Calculated properties

K₂MgCl₄ [Fd3̄m, no. 227]; r²SCAN+rVV10; shear modulus 8 GPa; Young's modulus 21 GPa
CuNO₃ [Cc, no. 9]; r²SCAN+U+rVV10; shear modulus 8 GPa; Young's modulus 23 GPa
YNiAl4 [Cmcm]; DFT-r2SCAN; shear modulus 66 GPa; Young's modulus 163 GPa
Li₂Sc₂W₃TeO₁₆ [P2, no. 3]; DFT-r2SCAN; shear modulus 56 GPa; Young's modulus 146 GPa
Zn₂Si₅O₁₂ [C2, no. 5]; DFT-r2SCAN; shear modulus 30 GPa; Young's modulus 74 GPa
Cu₃In₂GaSe₆ [C2, no. 5]; r²SCAN+rVV10; shear modulus 25 GPa; Young's modulus 68 GPa
RbAgZrSeS2 [Cmcm]; DFT-r2SCAN; shear modulus 20 GPa; Young's modulus 50 GPa
Hg₃Ti₆N₄ [P6₃/mmc, no. 194]; DFT-r2SCAN; shear modulus 86 GPa; Young's modulus 220 GPa
V4O9 [Pbcn]; r²SCAN+U; shear modulus 33 GPa; Young's modulus 77 GPa
IrAuSn₂ [P3̄m1, no. 164]; r²SCAN+rVV10; shear modulus 42 GPa; Young's modulus 114 GPa
YSc₂Ge₆SbTe₁₂ [P1̄, no. 2]; DFT-r2SCAN; shear modulus 23 GPa; Young's modulus 55 GPa
Sc₇IrMo₈O₃₂ [C2/m, no. 12]; r²SCAN+U; shear modulus 96 GPa; Young's modulus 251 GPa
Li₂BaHfS₄ [I4̄2m, no. 121]; r²SCAN+rVV10; shear modulus 17 GPa; Young's modulus 46 GPa
TlPSeS₂ [Immm, no. 71]; r²SCAN+rVV10; shear modulus 12 GPa; Young's modulus 31 GPa
spinel CuRh₂S₄; DFT-r2SCAN; shear modulus 37 GPa; Young's modulus 101 GPa
Ba₄Mg₃AsO [I4/mcm, no. 140]; r²SCAN+rVV10; shear modulus 10 GPa; Young's modulus 27 GPa
Sc₃Rh₄Hg₂H [I4/mmm, no. 139]; DFT-PBEsol; shear modulus 31 GPa; Young's modulus 87 GPa
CsTa₃SnSb₂ [C2/m, no. 12]; r²SCAN+rVV10; shear modulus 27 GPa; Young's modulus 67 GPa
CsAuIn4 [P4/nmm]; r²SCAN+rVV10; shear modulus 11 GPa; Young's modulus 28 GPa
CdI2-type RhTe₂; r²SCAN+rVV10; shear modulus 22 GPa; Young's modulus 59 GPa
Ag11V12O36 [C2]; DFT-r2SCAN; shear modulus 10 GPa; Young's modulus 28 GPa
CuTi₈N₄S₈ [R3̄m, no. 166]; DFT-r2SCAN; shear modulus 56 GPa; Young's modulus 142 GPa
CuTcO₄ [P3₁21, no. 152]; r²SCAN+U+rVV10; shear modulus 5 GPa; Young's modulus 14 GPa
Li₂CaLuMgAlN₄ [P2₁/c, no. 14]; DFT-r2SCAN; shear modulus 112 GPa; Young's modulus 262 GPa